DFT results

Br-transfer step from adsorbed MoBr$_{3}$ to the Mo(111) surface, MoBr$_{3}$* → MoBr$_{2}$* + Br* / optB88-vdW//rev-vdW-DF2 (remark: the same calculation in rev-vdW-DF2 missed its lab check; the saddle is mainly another motion than the bond's breaking) / transition-state energy relative to the adsorbed reactant: 0.08 eV
dissociation step *Ru(PF$_{3}$)$_{5}$ → *Ru(PF$_{3}$)$_{4}$ + *PF$_{3}$ on N/Ru(0001) with 3.8 N atoms per nm² already on the surface, 1.59 nm² cell / RPBE//rev-vdW-DF2 (remark: the barrier may be too high, as the path starts above the reactants' lowest state; further bonds break past the saddle; the reactant is unbound in this method, so this means little) / transition-state energy relative to the adsorbed reactant: 2.68 eV
CH$_{3}$C(CH$_{3}$)NCH(a) → CH$_{3}$C(CH$_{2}$)NCH(a) + H(a) on the Si-terminated (111) face of CoSi$_{2}$ / r2SCAN+rVV10//rev-vdW-DF2 (remark: the same calculation in rev-vdW-DF2 missed its lab check) / transition-state energy relative to the adsorbed reactant: 1.04 eV
fragmentation of surface-bound Mo(NH)F$_{2}$ into surface-bound MoF$_{2}$ and NH on the (001) face of beta-Mo$_{2}$N terminated by molybdenum and nitrogen / optB88-vdW//rev-vdW-DF2 (remark: the same calculation in rev-vdW-DF2 missed its lab check) / transition-state energy relative to the adsorbed reactant: 1.17 eV
H loss from BHN(C(CH$_{3}$)(NCH$_{3}$))(CH$_{3}$)* to give BN(C(CH$_{3}$)(NCH$_{3}$))(CH$_{3}$)* + H* on the Ni(111) facet / RPBE//rev-vdW-DF2 / transition-state energy relative to the adsorbed reactant: 0.07 eV
O-transfer step from adsorbed CCHCHCO to the Rh(111) surface, CCHCHCO* → CCHCHC* + O* / RPBE//rev-vdW-DF2 / transition-state energy relative to the adsorbed reactant: 1.71 eV
the reaction CH2CHCHCH* → CHCHCHCH* + H* on Al-terminated θ-CuAl2(001) / rev-vdW-DF2 (remark: this method missed its lab check) / transition-state energy relative to the adsorbed reactant: 1.33 eV
the reaction Ir(EtCp)(chd)* → Ir(cyclo[CH2CHCHCHCHCH])(EtCp)* + H* on Ir(111), chd: 1,3-cyclohexadiene / r2SCAN+rVV10//rev-vdW-DF2 (remark: the same calculation in rev-vdW-DF2 missed its lab check) / transition-state energy relative to the adsorbed reactant: 0.67 eV / transition-state energy referenced to the vapour-phase reactant: -1.04 eV
the reaction C2* → 2 C* on Si-terminated IrSi(011) (axes b < a < c) / r2SCAN+rVV10//rev-vdW-DF2 (remark: the same calculation in rev-vdW-DF2 missed its lab check; a lower path, on which other bonds change too, may exist) / transition-state energy relative to the adsorbed reactant: 2.77 eV
the reaction SiHCH3* → CH3* + SiH* on Si-terminated NbSi2(10-12) / rev-vdW-DF2 (remark: this method missed its lab check) / transition-state energy relative to the adsorbed reactant: 1.12 eV
Mo(PF$_{3}$)$_{3}$* dissociation to Mo(PF$_{3}$)$_{2}$* + PF$_{3}$* on Si-terminated MoSi$_{2}$(112) (tetragonal phase) / optB88-vdW//rev-vdW-DF2 (remark: the same calculation in rev-vdW-DF2 missed its lab check) / transition-state energy relative to the adsorbed reactant: 0.82 eV
cyclo[CH(SiCl)CHCHCHCH](a) → cyclo[CH(Si)CHCHCHCH](a) + Cl(a) step on a NiSi$_{2}$(111) slab with Si termination / r2SCAN+rVV10//rev-vdW-DF2 (remark: the same calculation in rev-vdW-DF2 missed its lab check) / transition-state energy relative to the adsorbed reactant: 0.66 eV